First-principles data

At the RPBE on r²SCAN+rVV10 geometries level, an orthorhombic (Pca2_1) Hf0.5Zr0.5O2(001) ferroelectric capacitor with O-terminated RuO2(100) electrodes at zero bias (8 cation planes thick, ordered alloy, rutile RuO2 strained to fit the film, abrupt single-domain model, polarization counted from cubic fluorite, with 1 O added for each outermost cation at its top interface, polarized toward the top interface) (remark: not checked against measurements; carriers spilled into the film in r2SCAN+rVV10, so barriers and fields reflect a pinned band edge, not the interface) shows an out-of-plane electric field in the film (negative if it opposes the polarization) of 8.2 MV/cm.

At the r²SCAN on HSE06 geometries level, C on O's site next to Ca on Zr's site in monoclinic ZrO2 (space group P21/c) (charge -1, spin 1/2, on the O site with 3 Zr at a mean 2.09 Å, about C1 symmetry, nucleus: Zr with 7 O at 2.05 to 2.27 Å, 3.13 Å from the atom with the most spin) (remark: the isotropic part is numerically unsure by about 3 MHz; the isotropic part lacks core polarization; in a test radical the isotropic part was over 25% off the all-electron value) shows an isotropic ⁹¹Zr hyperfine coupling a of -15.2 MHz.

According to binary-encounter-Bethe (BEB) theory on G0W0 levels//ωB97X-D3(BJ), gaseous GaF3(CO) (name: carbonyltrifluorogallium) (remark: not checked against measurements) has a total electron-impact ionization cross section at 200 eV of 8.26 Å², a total electron-impact ionization cross section at 500 eV of 5.63 Å² and a total electron-impact ionization cross section at 1000 eV of 3.67 Å².

According to rev-vdW-DF2, the band of the Si-N stretch of NH2 bonded to Si (2 modes per cell) at the reacting site before the step N-H* + Hf(NEtMe)4 → N-Hf(NEtMe)3* + HNEtMe on (2×1)-reconstructed Si(100) surface with each dimer capped by one NH2 and one H and all NH2 on the same side of the row (A_cell = 1.2 nm²) has a harmonic wavenumber (intensity-weighted mean) of 782 cm-1.

At the LC-ωPBE-D3(BJ)/SMD//B3LYP-D4 level, the aqueous oxidation of the Si-Si bond of Si(OH)F-Si on an edge of a ten-atom cage cut from silicon and capped with H, as on a (100) face (a cluster model of silicon) by peracetic acid with HF (3 further explicit waters, etchant at 1 mol/L, its parts already together, multistep oxidation) (remark: this method missed its lab check) shows a Gibbs energy barrier at 25 °C (largest rise from the reactants or any minimum reached first) of 76.2 kJ/mol and a log10 of the Eyring rate per bond in s⁻¹ (25 °C, 1 mol/L of preassociated etchant) of -0.6.

At the r²SCAN+rVV10 level, MoO2Cl2 adsorbed on graphite(0001) (molecularly adsorbed at 0.77 per nm²) shows a net Bader charge on the adsorbate of -0.06 e and a work function change on adsorption of 0.53 eV.

According to optB88-vdW//rev-vdW-DF2, the CH3/IrAl(110) adsorption system (Al/Ir-terminated, 2.9 PF3/nm² preadsorbed) (lateral cell area: 1.02 nm²) (remark: the same calculation in rev-vdW-DF2 missed its lab check on clean surfaces) has an adsorption energy (negative if bound) of -2.02 eV and a change in adsorption energy from the clean surface (positive if weaker) of -0.03 eV.

According to PBEsol + Kubo-Greenwood, randomly distributed Sn_Al substitutional defects in Al2Cu (space group I4/mcm) (6.2 defects per 100 lattice sites, i.e. 9% of the Al sublattice, static lattice, directionally averaged) (remark: may be somewhat high, as the method gives the perfect crystal a resistivity too) has a residual resistivity of 3.5 μΩ cm and a residual resistivity per defect concentration of 0.57 μΩ cm per % of sites.